Calculations on ordered Ge0.5Si0.5S2 [I-4, #82] (+3.6% uniaxial deformation along [110], cell otherwise fixed) with DFT-PBE (remark: doubtful) yield a hole mass (harmonic mean over directions) of 1.417 m_e.
With SCAN, we obtain for ordered Cd0.5Zn0.5O [P3m1, #156] a hole mass (harmonic mean over directions) of 0.250 m_e.